Calculated properties

Q: What does r²SCAN give for oxygen vacancy in 4:2:3 amorphous In-Ga-Zn oxide (In:Ga:Zn cation ratio) (E$_F$ at the CBM, referenced to ½O$_2$) (remark: a learned potential made the glass; not checked against measurements)?
A: The standard deviation across samples of the minimum formation energy over all sites, charge +2 is 0.13 eV and the standard deviation across samples of the minimum formation energy over all sites, charge 0 is 0.22 eV.

Task: estimate the harmonic transition-state theory on rev-vdW-DF2 result for the reaction cyclo[CCHCHCHCH]* → CHCHCHCHC* on Ni/Si-terminated NiSi(010) (axes b < a < c) (remark: this method missed its lab check on barriers).
Answer: log10(k$_1$/s⁻¹), forward step, T = 200 °C -2.0, log10(k$_1$/s⁻¹), forward step, T = 300 °C 0.5 and log10(k$_1$/s⁻¹), forward step, T = 400 °C 2.2

Q: What does RPBE give for magnesium on a lattice site (Mg$_\text{Nb}$) in Nb (niobium metal) (remark: the same calculation in PBEsol missed its lab check)?
A: The relaxation volume is 2.2 Å3, the rate of change of formation energy with (110) in-plane biaxial tensile strain is -11 meV/% and the strain derivative of the defect formation energy under uniaxial tension along [100] is -7 meV/%.

Q: What does r²SCAN give for Cl in place of Si at the Σ3 (111)[1$\bar{1}$0] symmetric tilt boundary of CaF2-structure NiSi$_2$ (areal solute density 1/0.88 nm⁻²) (remark: not checked against measurements)?
A: The lowest segregation energy, referenced to a substitutional site in bulk NiSi$_2$ (negative values favour segregation) is -2.11 eV.

Task: estimate the r2SCAN+rVV10 with HSE06 band edges result for Zn on B's site in h-BN (P63/mmc) (in the growth that favours it most, with chemical potentials relative to the elements of 0 eV for Zn and -1.77 eV for B) (remark: not converged with the cell's size; an unsure finite-size correction; not checked against measurements).
Answer: E$_{form}$ at the VBM (q = -3) 18.67 eV

Task: estimate the r2SCAN+rVV10 result for an isolated slab with 6 metal-atom layers built from bulk ferroelectric Pca21 HfO$_2$ in the (101) orientation (P along c, 1 F⁻ adsorbed on the P+ surface and 1 F substituting for O on the P− surface per 36 Å²) (remark: not checked against measurements).
Answer: average nearest-neighbour bond length in cation plane 1 starting from the polarisation's positive face 2.049 Å, average nearest-neighbour bond length in cation plane 2 starting from the polarisation's positive face 2.138 Å, average nearest-neighbour bond length in cation plane 3 starting from the polarisation's positive face 2.131 Å, average nearest-neighbour bond length in cation plane 4 starting from the polarisation's positive face 2.132 Å, average nearest-neighbour bond length in cation plane 5 starting from the polarisation's positive face 2.129 Å and average nearest-neighbour bond length in cation plane 6 starting from the polarisation's positive face 2.046 Å

Q: What does rev-vdW-DF2 give for the band of the O-H stretch of weakly hydrogen-bonded OH bonded to Ga (2 modes per cell) on hydroxyl-terminated beta-Ga$_2$O$_3$(010) with 5.8 terminal and 5.8 bridged OH per nm² (1.4 nm² supercell) (remark: not checked against measurements)?
A: The IR intensity per cell with the field normal to the surface is 10 km/mol.

Task: estimate the HSE06 ΔSCF on r2SCAN geometries result for a metal with a share of the trapped electrons at an O vacancy holding one H (charge -1; with two electrons trapped on metals) in amorphous InGaZnO4 (cooled at 3 K/ps) (remark: not checked against measurements; a learned potential made the glass; some sites may ionize in a larger cell; some sites include a lasting rearrangement of the glass; most sites are probably less stable than at charge +1).
Answer: 1-sigma scatter of the In 3d core-electron binding energy shift (ΔCEBE) across 16 sites where the atom concerned is indium 0.20 eV

Q: What does RPBE//rev-vdW-DF2 give for the reaction Zr(CH3)Cp2* → Zr(CH3)(Cp)* + (Cp)* on Si-terminated ZrSi2(021) (axes c < a < b) (remark: DFT didn't follow the whole path; further bonds break past the saddle)?
A: The transition-state energy relative to the adsorbed reactant is 0.77 eV.

Task: estimate the LC-ωPBE-D3(BJ)/SMD//B3LYP-D4 result for the aqueous cleavage of the Si-O bond of Si(OSiH3)2(OH)-OSiH3 (a cluster model of SiO2) by water (helped by acetic acid) (plus 3 explicit H2O, etchant conc. 1 M, proceeding associatively on a path other than the lowest found) (remark: this method missed its lab check).
Answer: Gibbs energy of activation at 25 °C taken as the largest increase from the reactants or any preceding minimum 85.3 kJ mol⁻¹

Q: What does RPBE//rev-vdW-DF2 give for OH adlayer on Si-terminated NbSi$_2$(10$\bar{1}$2) (1.53 nm² surface supercell) (remark: not checked against measurements)?
A: The adlayer formation energy per adsorbate at 0.7/nm², with gaseous H$_2$O and H$_2$ as reference states is -0.83 eV, the adlayer formation energy per adsorbate at 2.0/nm², with gaseous H$_2$O and H$_2$ as reference states is -0.83 eV and the adlayer formation energy per adsorbate at 3.9/nm², with gaseous H$_2$O and H$_2$ as reference states is -0.73 eV.

Task: estimate the rev-vdW-DF2//r2SCAN+rVV10 result for atomic O adsorbed on α-cristobalite SiO2(101) with 4.9 Si-CH3 per nm² (coverage 0.61 per nm², reacted: CH3O (with CH3 from the surface, on Si)) (remark: not checked against measurements; other products may be lower).
Answer: reactive adsorption energy E$_{ads}$ vs. gas-phase adsorbate (more negative = stronger binding) -5.58 eV